| Formula | Symmetry | Functional | Density of states at the Fermi level [per eV per atom] |
|---|---|---|---|
| hexagonal CaRh₂Si | P6₃/mmc | DFT (r2SCAN) | 0.48 |
| orthorhombic ZrCrCo | Amm2 | DFT (r2SCAN) | 0.81 |
| rhombohedral HfTiCN | R3m | DFT (r2SCAN) | 0.30 |
| orthorhombic TiMnGe | Pnma | DFT (r2SCAN) | 0.22 |
| rhombohedral BaMgAu₂ | R3̄m | DFT (r2SCAN) | 0.50 |
| rhombohedral Zr₃NbTe₈ | R3̄m | r2SCAN+rVV10 | 0.37 |
| orthorhombic NiRuPt₂ | Pmmm | DFT (r2SCAN) | 1.09 |
| orthorhombic La₂ZnInSe₅ | Cmc2₁ | r2SCAN+rVV10 | 0.37 |
| La3Rh7Pd2 | R-3m | DFT (r2SCAN) | 0.78 |
| orthorhombic Pd₂PtCu | Cmcm | DFT (r2SCAN) | 1.25 |
| orthorhombic AgPuTiS₄ | Imma | DFT (r2SCAN) | 0.42 |
| tetragonal Ba₂Al | I4/mmm | r2SCAN+rVV10 | 0.60 |